DFT results

* bare C54-TiSi2(001), Si atom (in C3H9Si; bonded to 3 C, and to Si of the surface) of reacted SiMe3F (split into C3H9Si (on Si and Ti) and F (on Ti)), coverage 0.64 per nm²: PBEsol ΔSCF on r²SCAN+rVV10 geometries (remark: its lab check passed, but had no case like this; the thin slab distorts; the surface is metastable, as it has a lower form; other products may be lower) Si 2p3/2 BE (vs. E_F, one-point calibration to experiment) 100.08 eV, ΔBE(Si 2p3/2) vs. the substrate peak 0.92 eV